At the r²SCAN level, the Σ13 [001] STGB with a (510) boundary plane in FCC Ag shows a shortest Ag-Ag distance of 2.68 Å. At the r²SCAN level, Ag solutes at the symmetric Σ11 (332)[11̄0] tilt boundary in fcc Cu (occupying Cu lattice sites, 3.34 solutes per nm²) shows a shortest Ag-Ag distance of 2.53 Å, a shortest Ag-Cu distance of 2.65 Å, a Bader charge of the Ag solute of -0.06 e and an expansion normal to the boundary, relative to the clean one of 0.12 Å.